Calculated properties

BaNb6AgO9 in Cm, near configuration | r2SCAN | density of electronic states g(E) within roughly 0.4 eV on either side of the Fermi level: 0.226 states/eV per atom
LaY6LuSi8 in Cm | PET-OMat-S (machine-learned potential) | polycrystalline transverse sound velocity: 3.391 km s⁻¹ | Debye temperature ΘD from the average sound velocity: 398.0 K
CsKO2 in C2/c, neutral Cs vacancy, 32-atom simulation cell | HSE06 | total spin moment per cell: 1 μ_B
yttrium monosilicide in Cmcm | r²SCAN+D3(BJ) | density of electronic states g(E) within roughly 0.4 eV on either side of the Fermi level: 0.553 states/eV per atom
Ba2Nb5O9 in P4/mmm, Ba-site Ta, site fraction 1/4 | PBEsol | density of electronic states g(E) within roughly 0.4 eV on either side of the Fermi level: 0.222 states/eV per atom
FeBiO4 in I41md, (1 1 0) face, film 4.8 angstroms in thickness | HSE06 | highest spin moment of any atom: 2.511 μ_B
Ta2Cr2O11 in R-3m, sheet, 1 layer | r²SCAN+rVV10 | electron band mass: 0.81 mₑ
La2C2O in C2/c, (0 1 0) face, film 8.6 angstroms in thickness | PBEsol | work function: 2.30 eV
WAlO4 in C2/m, Al-site Zn, site fraction 1/8 | HSE06 | calculated largest gap near EF: 1.277 eV | calculated energy separation between the highest filled and lowest empty states: 0.000 eV
Mg4TeS3O16 in P-43m | r2SCAN | electron band mass: 1.82 mₑ
ZrMnP in Pnma | r2SCAN | calculated band-gap energy: 0.00 eV
Sr5Sn2 in C2/c, (0 0 1) face, film 8.4 angstroms in thickness | HSE06 (remark: doubtful: this k-mesh is coarse for a metal) | conduction band minimum below the vacuum level: 2.69 eV